Simulation summary

At the DFT (r2SCAN) level, HfCoNiSi3 (space group R3m, No. 160) (ε_biax = +0.5% in the (0001) plane) shows a lowest optical phonon at the zone centre (negative if imaginary) of 111.0 cm⁻¹.
At the DFT-PBEsol level, AgNaSn2I6 (space group R3) shows a lowest optical phonon at the zone centre (negative if imaginary) of 29.70 cm⁻¹, a mean electronic relative permittivity of 7.136 and a long-wavelength refractive index (mean over directions) of 2.671.
At the PET-OMAD-S (machine-learned potential) level, MgPtCuIn (space group F-43m, No. 216) shows a lowest optical phonon at the zone centre (negative if imaginary) of 81.80 cm⁻¹.
At the DFT (r2SCAN) level, RbCsIn2Se4 (space group P-6m2, No. 187) shows a lowest optical phonon at the zone centre (negative if imaginary) of 31.70 cm⁻¹, a mean electronic relative permittivity of 6.023 and a long-wavelength refractive index (mean over directions) of 2.454.
According to DFT-PBEsol, Cr4Pd (space group Fmmm) has a lowest optical phonon at the zone centre (negative if imaginary) of -98.16 cm⁻¹.
According to PET-OMat-S (machine-learned potential), wurtzite indium monoantimonide ([1-100]–[0001] shear strain: +5.4%) has a lowest optical phonon at the zone centre (negative if imaginary) of 30.65 cm⁻¹.
According to DFT (r2SCAN), rock-salt SrO (space group Fm-3m) (+2.4% biaxial strain in the (110) plane) has a lowest optical phonon at the zone centre (negative if imaginary) of 165.5 cm⁻¹.
At the DFT (r2SCAN) level, Mg2SnHg3Se3Te3 (space group Cm) shows a lowest optical phonon at the zone centre (negative if imaginary) of 23.71 cm⁻¹.
According to PET-MAD-S 1.6 (machine-learned potential), InB3AsSb3 (space group P3m1, No. 156) has a lowest optical phonon at the zone centre (negative if imaginary) of 18.78 cm⁻¹.
According to BEEF-vdW, Hg2Zn3Se4Te (space group R3m, No. 160) has a lowest optical phonon at the zone centre (negative if imaginary) of 15.60 cm⁻¹.
According to SevenNet-l3i5 (machine-learned potential), gamma-TiCu (space group P4/nmm) (+1.5% biaxial strain in the (110) plane) has a lowest optical phonon at the zone centre (negative if imaginary) of 144.9 cm⁻¹.
According to hybrid DFT (HSE06), GdCuOSe (space group P4/nmm, No. 129) ([100] axis strained uniaxially by +2.25%) has a lowest optical phonon at the zone centre (negative if imaginary) of 49.02 cm⁻¹.
According to DFT-PBEsol, HfTiGe2O8 (space group I-4, No. 82) (at a pressure of 8 GPa) has a lowest optical phonon at the zone centre (negative if imaginary) of 140.3 cm⁻¹, a mean electronic relative permittivity of 5.609, a long-wavelength refractive index (mean over directions) of 2.368 and a birefringence (extraordinary less ordinary index) of -0.088.
According to AM05, AlN (aluminium nitride) (space group Fm-3m, No. 225) (ε_biax = -1.2% in the (001) plane) has a lowest optical phonon at the zone centre (negative if imaginary) of 423.4 cm⁻¹, a mean electronic relative permittivity of 5.109, a long-wavelength refractive index (mean over directions) of 2.260 and a birefringence (extraordinary less ordinary index) of 0.023. Experimentally, unstrained AlN (P63mc) has an electronic permittivity of 4.6. Experimentally, unstrained AlN (wurtzite, P63mc) has a refractive index of 2.2 (300 K).
According to HISS, ZrInGa2 (space group I-4m2, No. 119) has a lowest optical phonon at the zone centre (negative if imaginary) of 84.39 cm⁻¹.
At the DFT (r2SCAN) level, Y3Ru2In (space group P4/mmm) (-2% biaxial strain in the (110) plane) shows a lowest optical phonon at the zone centre (negative if imaginary) of 62.68 cm⁻¹.
According to DFT-PBEsol, V2AlC MAX phase (space group P63/mmc) (-1.5% biaxial strain in the (11-20) plane, other dimensions held) has a lowest optical phonon at the zone centre (negative if imaginary) of 116.5 cm⁻¹.
At the DFT (r2SCAN) level, Ni7Hg (space group Fm-3m, No. 225) shows a lowest optical phonon at the zone centre (negative if imaginary) of 85.63 cm⁻¹.
At the PET-OMat-S+D3(BJ) (machine-learned potential) level, In3Ga2P3Sb2 (space group R3m, No. 160) ([1-100] axis strained uniaxially by +3%) shows a lowest optical phonon at the zone centre (negative if imaginary) of 21.19 cm⁻¹.
At the DFT-PBEsol level, NaCa3Zn2 (space group P4mm, No. 99) (at the lattice parameters of SrCa3Zn2) shows a lowest optical phonon at the zone centre (negative if imaginary) of 44.32 cm⁻¹.
According to HISS, VNi2Ag (space group P4/mmm) has a lowest optical phonon at the zone centre (negative if imaginary) of 97.41 cm⁻¹.
At the PET-OMat-S (machine-learned potential) level, Li2CdGeBr6 (space group R3, No. 146) shows a lowest optical phonon at the zone centre (negative if imaginary) of 51.35 cm⁻¹.
At the hybrid DFT (HSE06) level, tetragonal yttrium dicarbide (space group I4/mmm, No. 139) ([110] axis strained uniaxially by -2%) shows a lowest optical phonon at the zone centre (negative if imaginary) of 320.2 cm⁻¹.
According to DFT (r2SCAN), Zr3RuZn2 (space group P4/mmm) has a lowest optical phonon at the zone centre (negative if imaginary) of 85.03 cm⁻¹.
According to DFT (r2SCAN), TiNbMoZn (space group P4mm, No. 99) ([001] axis strained uniaxially by -1%) has a lowest optical phonon at the zone centre (negative if imaginary) of 140.7 cm⁻¹.
At the PET-MAD-S 1.6 (machine-learned potential) level, Al5P2As2Sb (space group R3m) shows a lowest optical phonon at the zone centre (negative if imaginary) of 48.41 cm⁻¹, a mean lattice thermal conductivity at 300 K of 31.46 W/(m K), a lattice thermal conductivity across the c axis at 300 K of 38.92 W/(m K), a lattice thermal conductivity along the c axis at 300 K of 16.54 W/(m K) and a mean lattice thermal conductivity at 300 K with a single isotope of each element of 31.68 W/(m K).
At the DFT (LDA) level, Mg7ZnGe4 (space group P-43m, No. 215) shows a lowest optical phonon at the zone centre (negative if imaginary) of 92.01 cm⁻¹.
At the optB88-vdW level, YIrP2 (space group I-4m2, No. 119) (at the lattice parameters of YNiP2) shows a lowest optical phonon at the zone centre (negative if imaginary) of 122.1 cm⁻¹.
According to PET-OMat-S (machine-learned potential), Zr4CSb2P (space group P-3m1, No. 164) has a lowest optical phonon at the zone centre (negative if imaginary) of 85.71 cm⁻¹.
At the r2SCAN+D3(BJ) level, BaMgB2O5 (space group C2) shows a lowest optical phonon at the zone centre (negative if imaginary) of 117.3 cm⁻¹, a mean electronic relative permittivity of 2.734 and a long-wavelength refractive index (mean over directions) of 1.654.
At the PET-OMat-S (machine-learned potential) level, GaAl6Sb7 (space group I-4m2, No. 119) shows a lowest optical phonon at the zone centre (negative if imaginary) of 38.82 cm⁻¹, a mean lattice thermal conductivity at 300 K of 25.35 W/(m K), a lattice thermal conductivity across the c axis at 300 K of 28.73 W/(m K) and a mean lattice thermal conductivity at 300 K with a single isotope of each element of 25.74 W/(m K).
According to PET-OMAD-S (machine-learned potential), TiSi3C4 (space group Amm2) has a lowest optical phonon at the zone centre (negative if imaginary) of 175.1 cm⁻¹.